{"compound": "rearranged form of bare monoclinic HfO2(001), then modified (O replaced by 2 Cl: 5.7 per nm²)", "system": "recoil ejection of HfCl4 from the surface, kick along the outward normal to the group HfCl4 as a whole with ligands that it shared with its neighbours, which has 2 Hf-O and 3 Cl-Hf bonds to the surface and whose Hf lies 2.26 Å below the highest atom, 1.06 nm² cell at 0 K, one trajectory after a recoil of 6.713 eV", "method": "r2SCAN molecular dynamics", "remark": "may be off, as the trajectory didn't conserve energy well", "rise of the HfCl4 (at 29.04 fs) [Å]": 0.55, "rise of the HfCl4 (at 62.04 fs) [Å]": 1.03, "rise of the HfCl4 (at 110.04 fs) [Å]": 1.52, "rise of the HfCl4 (at 188.04 fs) [Å]": 2.01, "rise of the HfCl4 (at 566.03 fs) [Å]": 2.51, "rise of the HfCl4 (at 707.02 fs) [Å]": 3.00}